DFT results

Ag4CuI5 (space group C2/m); r2SCAN+rVV10; magnetic moment per atom: 0.00 μB per atom
ZrTaB4 (space group Immm); r²SCAN; magnetic moment per atom: 0.00 μB per atom
Hf6N5 (space group C2/m); r²SCAN; magnetic moment per atom: 0.00 μB per atom
NaSiAsS (space group Amm2); r2SCAN+rVV10; magnetic moment per atom: 0.00 μB per atom
CuSi4O8N2Cl (space group P21/m); r2SCAN+rVV10; magnetic moment per atom: 0.00 μB per atom
PdPtSe2 (space group R-3m); HSE; magnetic moment per atom: 0.00 μB per atom
TmOCl (space group R-3m); r2SCAN+D4 (remark: 4f moments left out); magnetic moment per atom: 0.00 μB per atom
Na3Al3W2O12 (space group Ia-3d); r²SCAN; magnetic moment per atom: 0.00 μB per atom
RbSr10SnSb9 (space group Iba2); r2SCAN+rVV10; magnetic moment per atom: 0.00 μB per atom
CaTi(BO3)2 (space group R-3); HSE; magnetic moment per atom: 0.00 μB per atom
Cs2CeO3 (space group Cmc21); r²SCAN; magnetic moment per atom: 0.00 μB per atom
HfW24O50 (space group P3); r²SCAN; magnetic moment per atom: 0.00 μB per atom
LiNi20Si2B6 (space group Fm-3m); r²SCAN; magnetic moment per atom: 0.00 μB per atom
ScCrBC (space group P63mc); r²SCAN; magnetic moment per atom: 0.00 μB per atom
KBiP2S6 (space group R3); r²SCAN; magnetic moment per atom: 0.00 μB per atom
RuRh3Al4 (space group Im-3m); r²SCAN; magnetic moment per atom: 0.00 μB per atom
Ge31Si (space group P-42m); r²SCAN; magnetic moment per atom: 0.00 μB per atom
Tl2HfSi3O9 (space group P63/m); r²SCAN; magnetic moment per atom: 0.00 μB per atom
Be5Sb2SiTe4 (space group P-4m2); r2SCAN+rVV10; magnetic moment per atom: 0.00 μB per atom
GeS2 (space group P21/c); HSE06+D3; magnetic moment per atom: 0.00 μB per atom
HgCdAs4 (space group F222); r2SCAN+rVV10; magnetic moment per atom: 0.00 μB per atom
MgTi4Ni4ZnGe5 (space group R3m); HSE; magnetic moment per atom: 0.00 μB per atom
TiNb3Te3I5 (space group R3m); r2SCAN+rVV10; magnetic moment per atom: 0.00 μB per atom
Tl2O (space group P-3m1); r²SCAN; magnetic moment per atom: 0.00 μB per atom
BePd2S3 (space group C2/m); r²SCAN; magnetic moment per atom: 0.00 μB per atom
ThNiSn (space group F-43m); r²SCAN; magnetic moment per atom: 0.00 μB per atom
TiTcRuZn (space group F-43m); r²SCAN; magnetic moment per atom: 0.00 μB per atom
Sr6Y2ZrN6 (space group P-31m); r²SCAN; magnetic moment per atom: 0.00 μB per atom
Ta2Ni2InGa (space group P-4m2); r²SCAN; magnetic moment per atom: 0.00 μB per atom
ErFeC (space group P42/mmc); r²SCAN (remark: 4f moments left out); magnetic moment per atom: 0.00 μB per atom
Ge4Re3Te3 (space group Im-3m); r2SCAN+rVV10; magnetic moment per atom: 0.00 μB per atom
MgCd7Te16 (space group P-4); r2SCAN+rVV10; magnetic moment per atom: 0.00 μB per atom